According to DFT-LDA, Sc2InN3 [I4/mmm, #139] has a volume of 11.3 Å³/atom.
According to GGA-PBEsol, cesium hexachlororuthenate(IV) (Cs2RuCl6) [Fm-3m, #225] (uniaxial [001] strain of +1.5%) has a net moment of 0.22 μB/atom.